First-principles data

Compound  Space group  Case  Theory  Remark  Result
InAl2P3  P3m1  (11-20) surface, 5.9 Å film  PET-OMat-S (machine-learned potential)  -  surface energy 0.78 J/m2
orthorhombic MnCoSi  Pnma  (100) surface, 5.7 Å film  PBE  -  work function 4.00 eV
zinc blende AlP(1 1 0)  -  thickness t = 5.8 Å  PBEsol+D3  doubtful: it includes the strain energy of another functional's geometry  surface energy 1.23 J/m2
Sb4S3Te3(0 1 0)  C2/m  thickness t = 8.2 Å  PBEsol  -  ionization energy 4.69 eV
HfPtSi2  Pmn21  Ge substituting for Si (next to 3 Hf, 4 Pt and 3 Si), 1 in 16  rev-vdW-DF2  -  density of states within about 0.4 eV of the Fermi level 0.346 states/eV per atom
Ti2Si3C5  R3m  V(Ti)⁰ (site 1 of 2), 40-site supercell  HSE06  -  computed widest gap near the Fermi level 0.505 eV; computed gap between filled and empty levels 0.505 eV
P  -  Sb(P) in a sheet, with 12.5% antimony and +0.8% equibiaxial strain in the sheet plane  r2SCAN  doubtful  ionization energy 4.87 eV
Ba2N(11-20)  R-3m  thickness t = 7.9 Å  PBEsol  -  surface energy 0.26 J/m2
VHfSi4(0 1 0)  Amm2  thickness t = 5.4 Å  PBE  -  surface energy 1.79 J/m2
ZnMgSe2  P3m1  -  PET-OMAD-S (machine-learned potential)  -  volume 24.2 Å³/atom
Ga3AlO6  Cm  neutral O vacancy (site 5 of 6), 30-atom cell  PBE  -  mean outward shift of the defect site's first shell of neighbours -0.125 Å; largest shift of a host atom 0.602 Å
Na2Cd3Se2S2  Cmm2  -  HSE06@PBE  -  computed band gap 1.93 eV
GeSc2Te4(1 0 0)  I-4m2  thickness t = 11.7 Å  HSE06  -  computed band gap 1.07 eV
HgSiN2  R3m  In(Si), substitution level 1/7  PBEsol  doubtful: the average over energy may be far from the value at the Fermi level itself, and can even change the other way  density of states within about 0.4 eV of the Fermi level 0.201 states/eV per atom
Be2Cr  P63/mmc  (10-10) surface, 10.9 Å film  vdW-DF-cx  doubtful  density of states within about 0.2 eV of the Fermi level 0.466 states/eV per atom
ZrHfO4  -  (010) slab, approximately 10 Å thick, indexed in the ordered unit cell, with Se on the outermost O sites  PBEsol  -  electron affinity 4.59 eV
c-BP(1 1 0)  -  thickness t = 20.9 Å  PBE  -  mean distance to the nearest neighbour 1.953 Å; distance between the film's outermost nuclei 19.56 Å; shortest distance between two atoms 1.895 Å
TaC  P63mc  N(C) (site 1 of 2), substitution level 1/16  r2SCAN  -  density of states within about 0.4 eV of the Fermi level 0.357 states/eV per atom
AlGaIn2N4(11-20)  P3m1  thickness t = 5.1 Å  PBE  -  electron affinity 4.57 eV
rhombohedral NbLiO3(11-20)  R3c  thickness t = 5.1 Å  vdW-DF-cx  -  ionization energy 6.25 eV
In2AlAsSb2  F222  -  PBE+D3(BJ)  -  computed band gap 0.00 eV
KH3F4  R-3c  V(F)⁰ (next to 1 H), 32-site supercell  PBE  -  net spin moment of the cell 1 μB; largest spin moment on one atom 0.377 μB
MoW2GeSi5(0 1 0)  Cm  thickness t = 9.1 Å  PBEsol  -  work function 4.42 eV
AlB2N3  -  sheet  HSE06  -  electron affinity 1.35 eV